Computed values

Q: What does DFT (r2SCAN) give for In1 N2 Sc4 Sn1 (P-6m2)?
A: The field gradient Vzz (In) is -28.9 ×10²¹ V/m², the field gradient's asymmetry (In) is 0.00, the quadrupole coupling size (In) is 539 MHz, the highest NQR line (In) is 89.8 MHz, the field gradient Vzz (Sn) is -33.2 ×10²¹ V/m² and the field gradient's asymmetry (Sn) is 0.00.

Task: estimate the r2SCAN+rVV10 result for C14H10FNO2 (P-1).
Answer: field gradient Vzz (N) -10.0 ×10²¹ V/m², field gradient's asymmetry (N) 0.28, quadrupole coupling size (N) 4.95 MHz, highest NQR line (N) 4.06 MHz, field gradient Vzz (F) 27.2 ×10²¹ V/m² and field gradient's asymmetry (F) 0.12

Q: What does DFT (r2SCAN) give for Al1 Ca4 Cu3 (Pmm2)?
A: The field gradient Vzz (Al) is 1.64 ×10²¹ V/m², the field gradient's asymmetry (Al) is 0.43, the quadrupole coupling size (Al) is 5.80 MHz and the highest NQR line (Al) is 1.68 MHz.

Task: estimate the r2SCAN+U result for Cr1 O4 Sn1 (C2/m).
Answer: field gradient Vzz (Cr) -5.77 ×10²¹ V/m², field gradient's asymmetry (Cr) 0.15, quadrupole coupling size (Cr) 20.9 MHz, highest NQR line (Cr) 10.5 MHz, field gradient Vzz (Sn) -4.72 ×10²¹ V/m² and field gradient's asymmetry (Sn) 0.52